Within PET-OMat-S (machine-learned potential), the Mg-Cd compound Mg$_3$Cd$_4$ (C2/m) is found to have a formation enthalpy of -0.07 eV/atom.

Within PBEsol+D3, Ga$_{10}$AlSbP$_{12}$ (P1) (remark: doubtful: it includes the strain energy of another functional's geometry) is found to have a formation enthalpy of -0.30 eV/atom.

Within rev-vdW-DF2, a two-dimensional structure of SnGeSSe (P2$_1$/m) (1 layer) is found to have a formation enthalpy of -0.36 eV/atom.

the Co-Cu compound CoCu (P$\bar{6}$m2) was studied in GGA-PBEsol, where its formation enthalpy equals 0.16 eV/atom.

the Eu-Al-Ga compound EuAl$_2$Ga$_2$ (I4/mmm) was studied in r²SCAN (remark: doubtful: it includes the strain energy of another functional's geometry), where its formation enthalpy equals -0.50 eV/atom.

HfZrSe4 (I-4m2) was studied in GGA-PBEsol, where its formation enthalpy equals -1.19 eV/atom.

BaAl$_2$B$_2$O$_7$ (R32) was studied in GGA-PBEsol, where its formation enthalpy equals -2.87 eV/atom.

Within SCAN, the Nb-Mo-Al compound NbMoAl$_{10}$ (R$\bar{3}$) (remark: doubtful: it includes the strain energy of another functional's geometry) is found to have a formation enthalpy of -0.28 eV/atom.

magnesium platinum silicide (Mg$_2$PtSi) (P6$_3$/mmc) was studied in GGA-PBE (remark: doubtful: it includes the strain energy of another functional's geometry), where its formation enthalpy equals -0.53 eV/atom.

trirutile magnesium ditantalate was studied in MS2 (remark: doubtful: it includes the strain energy of another functional's geometry), where its formation enthalpy equals -2.99 eV/atom.

Li2HOI (Pnma) was studied in GGA-PBE, where its formation enthalpy equals -1.51 eV/atom.

Within GGA-PBEsol, HfTa2Ge6 (C222) is found to have a formation enthalpy of -0.41 eV/atom.

Within DFT-LDA, Bi$_4$SeS$_3$Cl$_4$ (Pm) (remark: doubtful: it includes the strain energy of another functional's geometry) is found to have a formation enthalpy of -0.78 eV/atom.

Within PET-OMat-S (machine-learned potential), GeSi$_5$ (C2/m) is found to have a formation enthalpy of 0.01 eV/atom.

Within GGA-PBEsol, molybdenum iron cobalt boride (Mo$_3$FeCo$_2$B$_3$) (Amm2) is found to have a formation enthalpy of -0.43 eV/atom.

CsRbAgInCl6 (F-43m) was studied in GGA-PBE, where its formation enthalpy equals -1.40 eV/atom.

Within PET-MAD-S 1.6 (machine-learned potential), a sheet of LiAuI4 (P21/c) (1 layer) (remark: doubtful: it includes the strain energy of another functional's geometry) is found to have a formation enthalpy of -0.66 eV/atom.

Within GGA-PBE, MoGeSi (Pmn2$_1$) is found to have a formation enthalpy of -0.30 eV/atom.

Within SevenNet-0+D3(BJ) (machine-learned potential), Li2Si2O5 (Ccc2) is found to have a formation enthalpy of -2.71 eV/atom. Measurements on Li2Si2O5 (Ccc2) find a formation enthalpy of -602.5 kcal/mol (298 K, crystalline, from the elements).

Within SevenNet-l3i5 (machine-learned potential), a two-dimensional structure of VSnS$_3$Se (Cm) (1 layer) (remark: doubtful: it includes the strain energy of another functional's geometry) is found to have a formation enthalpy of -0.52 eV/atom.

Within GGA-PBE, the Ta-Ga compound Ta$_3$Ga$_2$ (P4/mbm) (remark: doubtful: it includes the strain energy of another functional's geometry) is found to have a formation enthalpy of -0.27 eV/atom.

indium gallium aluminum oxide (In$_2$GaAlO$_6$) (Cm) was studied in PBE+D3, where its formation enthalpy equals -1.89 eV/atom.

Nb$_2$W$_2$Se$_7$Te (Cm) was studied in DFT-LDA (remark: doubtful: it includes the strain energy of another functional's geometry), where its formation enthalpy equals -0.67 eV/atom.

Y2ScInN4 (Cm) was studied in MACE-MPA-0 (machine-learned potential), where its formation enthalpy equals -1.26 eV/atom.